First-principles data

| Compound | Space group | Case | Functional | Remark | Result |
|---|---|---|---|---|---|
| gas-phase TS for protolytic formation of Sn(CH3)(NH2)3 from Sn(CH3)2(NH2)2 and NH3 with release of CH4 | - | singlet pathway | ωB97X-D3(BJ) | - | breaking Sn–C bond length 2.60 angstrom; MBO(Sn–C) for the breaking bond 0.49; breaking H–N bond length 1.21 angstrom; MBO(H–N) for the breaking bond 0.52; interatomic distance R(Sn-N) of the incipient bond 2.15 angstrom; Mayer bond order (MBO) of the Sn–N bond being formed 0.60 |
| tetragonal (P42/nmc) HfO2 with Sc on 6.25% of the cation sites and compensating vacancies on 1.56% of the O sites | - | clamped to the polar phase's (001) plane at -1% biaxial strain, in its own lowest orientation, one quasi-random Hf30Sc2O63 cell | LDA | the same calculation in r2SCAN+rVV10 missed its lab check | ΔE vs. polar Pca21 film 45.2 meV per formula unit |
| the reaction Hf(cyclo[CCHCHCHCH])(NH)Cl* → Hf(cyclo[CCHCHCHCH])Cl* + NH* on Hf/N-terminated HfN(100) | - | - | harmonic transition-state theory on optB88-vdW//rev-vdW-DF2 | the same calculation in rev-vdW-DF2 missed its lab check on barriers | log10(k_f/s⁻¹) at 200 °C -9.2; log10(k_f/s⁻¹) at 300 °C -5.3; log10(k_f/s⁻¹) at 400 °C -2.6; log10 k_b (s⁻¹ per site, unit coverages) at 300 °C 8.1 |
| cobalt at the coincidence-lattice interface of iridium (111) with the aluminum-terminated (0001) face of α-phase Al2O3 | - | interfacial solute density of one atom per 0.77 nm², 3:1 surface cells in coincidence at 30°, Al2O3 side strained by -1.1% and -1.1% | RPBE | not checked against measurements; an idealized interface, with no sites tried inside the Al2O3; the cell's two interfaces act on each other across the thin layer | segregation energy at the most stable site, relative to a substitutional site in bulk Ir (negative = favorable segregation) -0.33 eV |
| a single Co adatom on two layers of pseudomorphic Ru on Cu(111) | - | - | GGA-PBEsol | probably depends on the cell's size; the added element's arrangement is assumed | d_TS(ad–Ru), shortest, lowest-barrier hop 2.27 angstrom; perpendicular height at the transition state for the most favourable hop, referenced to the clean surface's highest atom 1.75 angstrom; Bader charge at the transition state for the most favourable hop 0.18 e; absolute Hirshfeld spin moment of the adatom at the saddle point of the easiest hop 1.81 μ_B |
| amorphous In-Ga oxide (In:Ga = 1:2) | - | O atom (bonded to 2 In and 2 Ga; 3.03 Å from the defect) at an O vacancy (charge +2; the missing O was bonded to 2 Ga; nearest metals Ga at 1.9 Å, Ga at 2.7 Å, Ga at 2.8 Å, In at 2.8 Å and Ga at 3.1 Å) | r²SCAN | such values missed their lab check; a learned potential made the glass | C_Q(¹⁷O) -3.59 MHz; asymmetry η_Q of the quadrupole coupling tensor 0.86 |
| diamond(111), with one H on each top C atom, after adsorbing 2.3 HF per nm² | - | 0.88 nm² cell | r2SCAN+rVV10 | a rebuilt layer, which a real surface needn't reach; this method missed its lab check on level shifts | E_HOMO of the slab's top half (vs. vacuum level) -4.75 eV; LUMO energy of the top half of the slab with respect to the vacuum level -0.89 eV |
| adsorbate-free Si(001)-(2×1) strained biaxially by +1.5% in the surface plane | - | neutral Ga atom on Si's site, 2.44 nm² supercell | rev-vdW-DF2//r2SCAN+rVV10 | r2SCAN+rVV10 missed its lab check; a bare dimer is flat rather than buckled in some state; may include the trapping of the dopant's carrier; on this stretched face a flat dimer may be lower | segregation energy from the ninth to the sixth atomic layer, negative if favourable -0.03 eV |
| reaction Ir(C2H4)2(acac)* → Ir(C2H4)2* + acac* on Ir(211) precovered with 6.6 CH3 per nm² | - | 1.82 nm² cell, acac: acetylacetonate | RPBE//rev-vdW-DF2 | the barrier may be far too high, as the path may not begin at the reactant's lowest pose; DFT didn't follow the whole path; it binds differently on the clean surface | ΔE_TS relative to the clean surface (gas-phase reference for both) 4.72 eV |
| the gas-phase protolysis Hf(CH3O)2(NH2)2 + NH3 → Hf(CH3O)(NH2)3 + CH3OH | - | - | r2SCAN-D4//ωB97X-D3(BJ) | the same calculation in ωB97M-V missed its lab check on transition metals' reaction enthalpies | Δ_rH(298 K) 75.5 kJ/mol |
| gaseous AgCl(PH3) | - | name: chloro(phosphine)silver | binary-encounter-Bethe (BEB) theory on G0W0 levels//ωB97X-D3(BJ) | not checked against measurements | maximum total EI cross section 14.4 Å²; electron energy at the peak of the ionisation cross section 70 eV |
| Bi3SbTe6 | R-3m | interstitial H, an ordered alloy | HSE06 | - | r_min(H–Te), charge state q = +1 1.73 angstrom; r_min(H–Sb), charge state q = -1 1.72 angstrom |
| the reaction (CH3)2NNH2* → CH3N(CH2)NH2* + H* on Mo(110) precovered with 2.9 (CH3)3CN per nm² | - | 1.75 nm² cell | harmonic transition-state theory on rev-vdW-DF2 | this method missed its lab check on clean surfaces' barriers; any barrier to entering the layer is left out; may be too fast, as any rise to the separated fragments isn't counted | log10 of the reactive sticking coefficient at 300 °C, neglecting site blocking by the layer -4.1 |
| MgO | Fm-3m | Fe on Mg's site, charge 0, spin 2, about C2h symmetry, nucleus: Mg with 6 O at 2.06 to 2.11 Å, 4.21 Å from the atom with the most spin, mean of 4 alike | r2SCAN on HSE06 geometries | the isotropic part lacks core polarization | ²⁵Mg Fermi contact term a_iso -0.54 MHz; axial component b of the ²⁵Mg hyperfine tensor (A_∥ = A_iso + 2b) -0.10 MHz |
| Zn-Hf co-doped wurtzite AlN with 8.33% Zn and 8.33% Hf on the cation sites | - | (0001) epitaxial film, biaxial strain of -3%, alloy modelled by one Al40Zn4Hf4N48 SQS, spatially uniform P reversal passing through hexagonal BN-like layers | GGA-PBEsol | not checked against measurements | switching barrier E_b 553.2 meV per formula unit; energy of the polarization-reversed state with respect to the starting state, for a fixed dopant arrangement 5.0 meV per formula unit; switched charge density along c divided by two (P_s) 141.4 μC/cm2 |
| amorphous InGaZnO4 cooled from the melt at 3 K/ps | - | O atom (neighbours Ga at 1.90 Å (which has 4 O), Zn at 1.95 Å (4 O), In at 2.18 Å (5 O), In at 2.36 Å (6 O); 2.63 Å from the defect) at an O vacancy (charge 0; the missing O was bonded to 1 In, 1 Ga and 2 Zn; nearest metals Ga at 1.5 Å, Zn at 1.5 Å, In at 2.2 Å, Zn at 2.5 Å and Zn at 3.6 Å), broadening of 1 eV, energy axis shifted so the ZnO peak matches experiment | r2SCAN with a full core hole | not checked against measurements; a learned potential made the glass | O K-edge absorption intensity at the top of peak 1 of 2 (as a cross section) 0.98 Mb; maximum cross-section σ_max of O K-edge absorption peak 2 of 2 1.06 Mb |